{"formula": "NiIrMnTa", "sg": "Pmmm", "xc": "PBEsol", "remark": "doubtful", "E_MCA (positive: easy axis, negative: easy plane) [meV atom⁻¹]": -0.250, "magnetocrystalline anisotropy energy density (positive for an easy axis) [MJ/m³]": -3.044}
{"formula": "Zn6Cd2Mg", "sg": "C2/m", "xc": "HSE06", "calculated electronic band gap [eV]": 0.00}
{"formula": "Ta2Mg2O7", "sg": "C2/m", "xc": "PBEsol", "E_form [eV per atom]": -2.86}
{"formula": "PdLa2", "sg": "R-3m", "xc": "r2SCAN", "remark": "doubtful: it relaxed to a cell whose proportions differ from the given one's by over 8%", "volume [A^3/atom]": 32.8}